Compound & Symmetry & Method & Excess enthalpy over a mechanical mixture of Pm NbWS₄ and Pm NbWSe₄ [meV per atom] \\
\hline
NbWSe₃S & Cm, No. 8 & PBE+D3(BJ) & 6.337 \\